Calculated properties

crystal	space group	functional	result
Cu3MnSb2	#99	MACE-MPA-0 (machine-learned potential)	C44 26.12 GPa; Poisson's ratio from the Hill-averaged bulk and shear moduli 0.336; polycrystalline longitudinal elastic wave velocity vl 3.622 km/s; polycrystalline shear wave velocity 1.801 km/s; elastic Debye temperature θD 234.0 K
In2AlSb3	#156	vdW-DF2	C44 15.45 GPa; Poisson's ratio from the Hill-averaged bulk and shear moduli 0.258; calculated Vickers hardness (empirical relation) 2.634 GPa; polycrystalline longitudinal elastic wave velocity vl 3.435 km/s; polycrystalline shear wave velocity 1.962 km/s; elastic Debye temperature θD 193.1 K
In3PAs2	P63mc	GFN1-xTB (tight binding)	C44 13.17 GPa; Poisson's ratio from the Hill-averaged bulk and shear moduli 0.370; calculated Vickers hardness (empirical relation) 2.482 GPa; polycrystalline longitudinal elastic wave velocity vl 3.886 km/s; polycrystalline shear wave velocity 1.764 km/s; elastic Debye temperature θD 196.1 K
ordered Ge0.75Si0.25	#115	SevenNet-0 (machine-learned potential)	C44 24.42 GPa; Poisson's ratio from the Hill-averaged bulk and shear moduli 0.322; calculated Vickers hardness (empirical relation) 3.577 GPa; polycrystalline longitudinal elastic wave velocity vl 4.476 km/s; polycrystalline shear wave velocity 2.294 km/s; elastic Debye temperature θD 270.2 K